* tetragonal O7RuSr3Zr (I4mm): PBEsol density of states within about 0.4 eV of the Fermi level 0.274 states/eV per atom, spin polarisation near the Fermi level -23.00 %, largest spin moment on one atom 1.029 μB
* orthorhombic MoPt2Si3 (Pmc21), -0.5% strain applied along the [001] axis: PBEsol density of states within about 0.4 eV of the Fermi level 0.207 states/eV per atom, energy relative to the unstrained cell 0.399 meV/atom, uniaxial stress, positive in tension -1.627 GPa
* orthorhombic Au3InO2 (Pmma), +0.75% strain applied along the [001] axis: rev-vdW-DF2 density of states within about 0.4 eV of the Fermi level 0.193 states/eV per atom
* orthorhombic Nb3O8W (Cmmm): r2SCAN density of states within about 0.4 eV of the Fermi level 0.423 states/eV per atom
* hexagonal Co2Ti (P63/mmc): WC density of states within about 0.4 eV of the Fermi level 1.388 states/eV per atom, spin polarisation near the Fermi level -8.00 %, largest spin moment on one atom 0.463 μB
* orthorhombic Li7Sn2 (Cmmm), +1% strain applied along the [010] axis: r2SCAN density of states within about 0.4 eV of the Fermi level 0.143 states/eV per atom
* orthorhombic nickel oxide (Pmn21), lattice parameters set to SnO values: LDA density of states within about 0.4 eV of the Fermi level 1.261 states/eV per atom, largest spin moment on one atom 0.000 μB [observed: unstrained NiO (rock salt, Fm-3m): ordered moment 2 μB (for Ni)]
* cubic InO3W (Pm-3m), input structure in space group R3c: LDA (VWN) (remark: doubtful) density of states within about 0.4 eV of the Fermi level 0.240 states/eV per atom
* monoclinic ordered PbS0.5Se0.5Te (C2/m): rSCAN density of states within about 0.4 eV of the Fermi level 0.388 states/eV per atom
* orthorhombic Mo3S8Sn (Pmm2), under biaxial strain of +2.4% in the (010) plane, other dimensions fixed: GFN1-xTB (tight binding) (remark: doubtful: it relaxed to a cell whose proportions differ from the given one's by over 8%) density of states within about 0.4 eV of the Fermi level 0.198 states/eV per atom, energy relative to the unstrained cell 11.35 meV/atom, mean in-plane stress, positive in tension 3.994 GPa
* rhombohedral N7NbTi6 (R-3m), -0.75% strain applied along the [0001] axis: PBE density of states within about 0.4 eV of the Fermi level 0.431 states/eV per atom, energy relative to the unstrained cell 0.715 meV/atom, uniaxial stress, positive in tension -2.872 GPa
* tetragonal NbO8SiZr2 (I-4): PBE (remark: doubtful) density of states within about 0.4 eV of the Fermi level 0.312 states/eV per atom
* TaWMo2Se8 (P-6m2), -0.5% biaxial strain in the (11-20) plane: GFN1-xTB (tight binding) density of states within about 0.4 eV of the Fermi level 0.281 states/eV per atom
* hexagonal AlSe4Ta (P-6m2): PBE+rVV10L (remark: doubtful) density of states within about 0.4 eV of the Fermi level 0.685 states/eV per atom
* trigonal Mo3Se3Te5Ti (P3m1), (0001)-plane biaxial strain: -3%: optB88-vdW density of states within about 0.4 eV of the Fermi level 0.365 states/eV per atom
* monoclinic NbO8Ti3 (P2/m): r2SCAN+SOC (remark: doubtful) density of states within about 0.4 eV of the Fermi level 0.334 states/eV per atom
* pyrite-type palladium diselenide, -3% strain applied along the [111] axis: SCAN density of states within about 0.4 eV of the Fermi level 0.534 states/eV per atom
* monoclinic N6NbTa5 (Cm), -3% strain applied along the [010] axis: PBEsol (remark: doubtful) density of states within about 0.4 eV of the Fermi level 0.113 states/eV per atom
* GeInSb3Te7 (P3m1): PBE density of states within about 0.4 eV of the Fermi level 0.198 states/eV per atom
* PbGe15 (P3m1): LDA density of states within about 0.4 eV of the Fermi level 0.072 states/eV per atom
* Zr8Mo4CN3 (P-3m1): WC density of states within about 0.4 eV of the Fermi level 0.953 states/eV per atom
* orthorhombic Al2CuRu (Cmmm): optB88-vdW density of states within about 0.4 eV of the Fermi level 0.303 states/eV per atom
* trigonal CPbSnTi (P3m1): rev-vdW-DF2 density of states within about 0.4 eV of the Fermi level 0.604 states/eV per atom
* monoclinic CN5NbTa4W (Pm): BLYP density of states within about 0.4 eV of the Fermi level 0.150 states/eV per atom
* Si5GeP8 (Pm), +3% biaxial strain in the (010) plane, other dimensions held: PBE+D3 density of states within about 0.4 eV of the Fermi level 0.166 states/eV per atom
* orthorhombic ordered Si1.5Ge0.5C (Cmc21): PBE density of states within about 0.4 eV of the Fermi level 0.203 states/eV per atom
* Ca2Cd2AlAs (P-6), +1% biaxial strain in the (0001) plane: r2SCAN density of states within about 0.4 eV of the Fermi level 0.261 states/eV per atom
* tetragonal CoFe6Mn (I4/mmm): revPBE density of states within about 0.4 eV of the Fermi level 0.912 states/eV per atom, spin polarisation near the Fermi level 28.56 %, largest spin moment on one atom 2.330 μB
* monoclinic ordered Hf0.375Zr0.625Si (Pm), lattice parameters set to Hf3Ti5Si8 values: rVV10 density of states within about 0.4 eV of the Fermi level 0.263 states/eV per atom
* monoclinic Al5As3BN3 (Cm), under an applied pressure of 3 GPa: r2SCAN (remark: doubtful) density of states within about 0.4 eV of the Fermi level 0.129 states/eV per atom
* monoclinic CNNb2 (Pm), (100)-plane biaxial strain: -1%: PBEsol density of states within about 0.4 eV of the Fermi level 0.384 states/eV per atom, energy relative to the unstrained cell 3.934 meV/atom, mean in-plane stress, positive in tension -6.062 GPa
* W2MoVS8 (Pmm2), +2% uniaxial strain along [001]: PBE+D3(BJ) density of states within about 0.4 eV of the Fermi level 0.241 states/eV per atom, energy relative to the unstrained cell 4.293 meV/atom, uniaxial stress, positive in tension 4.197 GPa